formula, symmetry, system, functional, result
(SOCl2)2(Cl2), P-1, -, r²SCAN+D4, ρ 1.97 g/cc; formation energy with respect to competing phases 10 meV atom⁻¹
B4Se3S3I2, "P63/m, no. 176", NM calculation, r²SCAN+rVV10, ρ 3.30 g/cc; cohesive energy 4.03 eV per atom
K2ZrSiO5, P4/nmm, -, DFT-r2SCAN, calculated band gap 4.5 eV
Ba2NdFeO5, P21/m, -, r²SCAN+U, average volume per atom 17 Å³ per atom